DFT results

crystal	symmetry	system	functional	remark	result	measured
LuBS3	C2/m	on the lattice of LaBS3	r2SCAN	-	εs 19.0	-
Ba4PbO5	I4	+3% biaxial strain in the (001) plane	TPSS	-	calculated lowest direct band-gap energy E_dir 2.722 eV	-
Mo₅Nb₂Ta	I4/mmm	-	r2SCAN	-	theoretical density 10.70 g cm⁻³; average nearest-neighbor distance 2.773 Å; length of lattice vector a 6.406 Å; c-axis length 6.403 Å; average distance from the Nb site to its 8 nearest neighbors 2.773 Å	-
CaGeF₆	Fm-3m	in the CaTiF₆ lattice	PBEsol	-	calculated energy band gap 5.95 eV	-
Rb₂SCl₆	Fm-3m	uniaxially strained by -0.5% along [111]	r2SCAN	without LO-TO splitting	ω_max(Γ) 343 cm^-1	-
Al₂CS	I-42d	-	MACE-MPA-0 (machine-learned potential)	-	polycrystalline shear modulus in the Voigt-Reuss-Hill approximation 56.93 GPa; Young's modulus E in the Hill approximation 146.8 GPa; C11 168.4 GPa; C12 82.10 GPa; C13 95.56 GPa; C33 160.6 GPa	-
Ag2Sc2SSe3	C2	-	LDA	doubtful: it includes the strain energy of another functional's geometry	formation energy -0.95 eV per atom	-
CuAuSc₂	Fm-3m	-	vdW-DF-cx	-	formation energy -0.56 eV per atom	-
WPt3	Pm-3m	-	HSE03	-	volume 15.2 Å3/atom	-
RhYP	P-62m	-	r2SCAN+SOC	-	calculated energy band gap 0.00 eV	-
Be₃Hg₃Se₄Te₂	P3m1	-	r2SCAN	-	softest optical mode frequency at q = 0 (negative if unstable) 18.72 cm^-1	-
Zn₂OS	I-42d	(100) plane strained biaxially by -3.6%	r2SCAN	-	strain energy 13.37 meV per atom; mean in-plane stress σ∥ (positive = tensile) -4.032 GPa	-
Co2PdPtNi8	C2/m	-	PET-OMat-S (machine-learned potential)	-	transverse sound velocity vt of the polycrystalline aggregate 2.931 km/s; Debye temperature from elastic constants 429.5 K	-
zinc-blende CdS	F-43m	-	PBE0	-	calculated energy band gap 2.78 eV	band gap 2.42 eV (sphalerite, 298 K)
Hg₆S₅Se	C2/m	-	PBEsol	-	density of states within about 0.4 eV of the Fermi energy 0.404 states/eV per atom	-
CuNa₂As	Cmcm	-	HSE06	-	maximum first-shell bond length around arsenic 2.339 Å	-
V4Al3	I4/mmm	-	r2SCAN	-	volume 14.2 Å3/atom	-
TiMoNbIr	F-43m	-	r2SCAN	-	density of states within about 0.2 eV of the Fermi energy 0.583 states/eV per atom; Fermi velocity averaged over the Fermi surface 2.967 10⁵ m/s; polarization-averaged intraband plasma energy 3.410 eV; directionally averaged resistivity–mean free path product 18.23 10⁻¹⁶ Ω m²	-
PbNaCl₃	Pm	-	r2SCAN	-	volume 34.0 Å3/atom	-
K₂Rb₂SeS	Pmn2₁	(010) plane strained biaxially by -0.5%	PET-OMat-S (machine-learned potential)	-	strain energy 0.178 meV per atom; mean in-plane stress σ∥ (positive = tensile) -0.169 GPa	-
K4AuBr2Cl	P2/m	-	PET-OMAD-S (machine-learned potential)	-	softest optical mode frequency at q = 0 (negative if unstable) 32.62 cm^-1	-
SnLi₂MgTe₄	I-4	at 1 GPa	HSE06	-	softest optical mode frequency at q = 0 (negative if unstable) 43.41 cm^-1	-
Ni₂CuMo	I4/mmm	-	rev-vdW-DF2	-	density of states within about 0.2 eV of the Fermi energy 1.181 states/eV per atom; Fermi velocity averaged over the Fermi surface 1.885 10⁵ m/s	-
Ni₂ScSi	P6₃/mmc	-	r2SCAN	-	formation energy -0.76 eV per atom	-